Simulation summary

TiSi [Pnma, no. 62], diffusion of interstitial S, [001] direction, where diffusivity is lowest; r2SCAN + harmonic transition-state theory (remark: not checked against measurements; most of the impurity would be trapped at vacancies, so a measured diffusivity would be lower); base-10 logarithm of the diffusivity D (m²/s) at 100 °C -36.3; base-10 logarithm of the diffusivity D (m²/s) at 400 °C -22.8; base-10 logarithm of the diffusivity D (m²/s) at 800 °C -16.6; diffusion E<sub>a</sub> (local Arrhenius slope, 400 °C) 2.24 eV; log10 of the diffusion pre-exponential factor D<sub>0</sub> (m²/s) at 400 °C -6.1